DFT (r2SCAN) run on trigonal C4MoSi2Ta (P3m1, trigonal), substitutional gallium on the molybdenum site, substituted fraction x = 1/4 finished: lattice parameter along the a axis = 3.174 Å, c = 10.87 Å, average distance from the impurity site to the 4 nearest atoms = 2.003 Å, relative change in volume per atom = 0.261 %